First-principles data

Task: estimate the PET-OMat-S+D3(BJ) (machine-learned potential) result for orthorhombic NaCuH2S2 (Pccm) (remark: doubtful: it relaxed to a cell whose proportions differ from the given one's by over 8%).
Answer: cell volume per atom 15.2 A^3/atom

Task: estimate the PBE0@PBE result for wurtzite ZnO (P63mc).
Answer: theoretical E_g 3.17 eV
In experiments on ZnO (P63mc), the band gap is 3.2 eV (300 K).

Q: What does PBE give for trigonal ordered In0.75Ga0.25N (P3m1) (+2.4% biaxial strain in the (10-10) plane)?
A: The energy difference ΔE with respect to the unstrained lattice is 12.21 meV/atom and the mean biaxial stress (tension positive) is 5.377 GPa.

Task: estimate the GFN1-xTB (tight binding) result for PbSi6C7 (R3m).
Answer: theoretical E_g (direct) 2.331 eV